According to r2SCAN, Ti₃Ir₅ [Cmmm] (remark: metallic, and in good metals electrons carry most of the heat) has a B/G ratio of 2.04, a longitudinal sound velocity of 5.40 km s⁻¹, a shear sound velocity of 2.94 km s⁻¹, an average elastic wave velocity v_m of 3.28 km s⁻¹, a characteristic Debye temperature Θ of 399 K and a κ_L,min of 1.0 W m⁻¹ K⁻¹.
According to r2SCAN, Ru₂NbGa [P4/mmm] has a magnitude of the Nb quadrupole coupling constant of 38.5 MHz, a frequency of the uppermost Nb NQR line of 6.42 MHz, an EFG V_zz (Ga) of -3.81 ×10²¹ V/m², a η of the EFG at Ga of 0.00, a magnitude of the Ga quadrupole coupling constant of 15.8 MHz and a frequency of the uppermost Ga NQR line of 7.88 MHz.
At the r2SCAN level, YRhAgAu [Pmmm] shows a R at λ = 450 nm of 58 %, a R at λ = 550 nm of 57 %, a R at λ = 633 nm of 58 % and a R at λ = 650 nm of 59 %.
According to r2SCAN, LiSr₂AlSi₂ [Ibam] has a C_abs/V of a small sphere in water (400–700 nm) of 9.1 μm²/μm³ and a C_abs/V of a small sphere in water (700–1350 nm) of 2.1 μm²/μm³.
At the r²SCAN+rVV10 level, ordered Zr₀.₅Ti₀.₅S₂ [P-3m1] shows a theoretical dE_g^dir/d ln V of 3.95 eV and a K of 31.1 GPa.
At the r2SCAN level, NiPt₂S₄ [Fd-3m] shows an elastic shear modulus of 62.4 GPa, a Young's modulus of 162 GPa, a ν of 0.30, a mass density of 8.14 g/cc, a K of 133 GPa and a Ranganathan–Ostoja-Starzewski anisotropy index of 0.05.
At the r2SCAN level, elpasolite-type K₂NaGaF₆ shows a rate of change of the band gap with pressure of 110 meV/GPa, a theoretical band-gap deformation potential dE_g/d ln V of -5.79 eV, a theoretical dE_g^dir/d ln V of -5.79 eV and a K of 52.6 GPa. In experiments on it, the bulk modulus is 51.3 GPa.
At the r2SCAN level, Hf₂Mn₃Ge [R-3m] shows a D(E_F) with spin-orbit interaction of 0.70 per eV per atom.